Computed values

When TaNb2C3 [No. 129] is calculated with GGA-PBEsol, the bulk modulus is 328 GPa.
We ran r2SCAN+SOC on BaIrRh2In4 (10-10) [No. 166] (d_slab = 5.2 Å) and found that its work function is 3.61 eV.
We ran DFT-LDA on a 2D slab of InSb5Se4Te5 [No. 8] (number of layers: 1) (remark: doubtful) and found that its ionization potential is 4.98 eV.
When Na3Tl2Br5 [C2/m] is calculated with GGA-PBEsol, the hole mass (harmonic mean over directions) is 0.958 m_e, the shear modulus (Hill average) is 8.52 GPa, the Young's modulus (Hill average) is 22.43 GPa, the Poisson's ratio (Hill average) is 0.317 and the longitudinal speed of sound in a polycrystal is 2.564 km/s.
We ran r2SCAN+D3(BJ)-ATM+SOC on Rb2H2Te (0 1 0) [No. 15] (d_slab = 11.8 Å) (remark: doubtful: it includes the strain energy of another functional's geometry) and found that its surface energy is 0.25 J/m2.
When a neutral S monovacancy (next to 1 Mo and 2 Nb) in Nb2MoVS8 [No. 25] (supercell size: 24 atoms, reference: pure elements) is calculated with rVV10, the formation energy is 2.94 eV.
When La5As4S [No. 139] is calculated with GGA-PBEsol, the volume is 27.7 Å³/atom.
When the neutral Ti self-interstitial in ScZrTi2P2 [No. 107] (periodic cell with 30 atoms) is calculated with mBEEF, the density of states within about 0.4 eV of the Fermi level is 0.730 states/eV per atom.
When Ti3ZnN (10-10) [No. 194] (d_slab = 19.6 Å) is calculated with GGA-PBEsol, the surface energy is 2.15 J/m2.
When the (10-10) surface of Y2SnC [P63/mmc] (6.2 Å film) is calculated with WC, the calculated band gap is 0.00 eV.
We ran HSE on Hf2Zr10AlGaSb4 [No. 44] and found that its volume is 21.8 Å³/atom.
When a neutral Zr monovacancy in Zr2Nb2C3 [No. 166] (supercell size: 28 atoms, reference: pure elements) is calculated with HSE (remark: doubtful: it includes the strain energy of another functional's geometry), the formation energy is 3.89 eV.